At the HSE06@PBE level, Ba4InNbO8 [C2/m] (at 3 GPa) shows a calculated lowest direct band-gap energy E_dir of 4.744 eV.

According to HSE06@PBE, ordered ZnS₀.₅Se₀.₅ [P3m1] ((0001)-plane biaxial strain: -3.6%) has a calculated lowest direct band-gap energy E_dir of 2.343 eV.